First-principles data

crystal, space group, functional, result
Ba2HOBr, P3m1, r2SCAN+rVV10, atomic volume 26 Å^3/atom
MgMnCrS4, C2/c, r2SCAN, G 28.7 GPa; Young modulus 77.0 GPa; Poisson's ratio (μ) 0.34; crystal density 3.23 g cm⁻³; hydrostatic bulk modulus 79.4 GPa; universal anisotropic index 1.2
TlMnF3, Pm-3m, r2SCAN+U, number of electrons in occupied 6s states per Tl atom 1.9; occupied Tl 6s band centre relative to the VBM -3.13 eV; number of electrons in occupied 6p states per Tl atom 0.5; occupied Tl 6p band centre relative to the VBM -4.26 eV; number of electrons in occupied 3d states per Mn atom 5.1; occupied Mn 3d band centre relative to the VBM -1.50 eV
RbK2MgCl5, Immm, HSE06, computed band-gap energy 6.1 eV